First-principles data

Compound & Space group & Case & Theory & Remark & Result \\
\hline
As$_2$BGa$_2$Sb & P3m1, No. 156 & - & DFT-PBEsol & without LO-TO splitting & highest optical phonon frequency at Γ 605 cm^-1 \\
Pt2CuAl2 & P3m1 & on the lattice of Ni2CuAl2 & DFT-r2SCAN & - & ρ$_{0λ}$ along c 15.12 10⁻¹⁶ Ω m² \\
PbS$_2$Zn & Pmn2$_1$, No. 31 & 1 GPa & MACE-MPA-0 (machine-learned potential) & without LO-TO splitting & highest optical phonon frequency at Γ 305 cm^-1 \\
Al$_3$Ga$_3$P$_2$Sb$_4$ & P3m1, No. 156 & - & DFT-PBEsol & - & atomic volume 25.9 Å³ per atom \\
AgInTi$_2$ & P4/mmm, No. 123 & - & MS-PBEl & - & net magnetic moment μ 0.58 μB per atom \\
B$_2$BaCoIr & I$\bar{4}$m2, No. 119 & - & BEEF-vdW & - & atomic volume 16.7 Å³ per atom \\
Br$_2$Lu$_2$Pb & R$\bar{3}$m, No. 166 & - & r²SCAN+D3(BJ) & - & calculated density 7.972 g/cm3; mean nearest-neighbour distance 2.939 Å; length of lattice vector a 4.207 Å; c-axis lattice parameter 29.23 Å; Br-site bond length averaged over the 3 nearest neighbours 2.934 Å \\
TaGe & Cmcm & on the lattice of HfGe & r²SCAN+SOC & doubtful & average Fermi velocity 4.904 10⁵ m/s \\